[PBEsol at r2SCAN's lattice] ferroelectric orthorhombic HfO2, complex of tantalum substituting for hafnium and silicon substituting for hafnium, charge state -1, C1 symmetry: average distance between the defect Si atom and 2 neighboring O atoms = 1.794 Å